Calculated properties

Calculations on the reaction O-H* + Ta(NMe2)5 → O-Ta(NMe2)4* + HNMe2 (Ta(NMe2)5 = pentakis(dimethylamido)tantalum) at a full inhibitor layer of bis(dimethylamino)dimethylsilane (bound by SiMe2(NMe2)2 + H* → SiC4H12N* + C2H7N; 0.7 per nm²) on model SiOCH: methylated a-SiO₂, 2.8 Si-CH₃ nm⁻², 1.4 OH nm⁻² (supercell area of 1.45 nm²) with r2SCAN+rVV10 (remark: not checked against measurements; from a constrained structure, not a true saddle; one patch of a glass that a learned potential made; the slab may have a lower form) yield an apparent barrier (transition state vs. separated reactants) of 0.34 eV, an energy barrier with respect to the adsorbed state of 1.09 eV and a shift of the transition-state energy by the inhibitor, inhibited less uninhibited surface, each at its best site of 1.22 eV.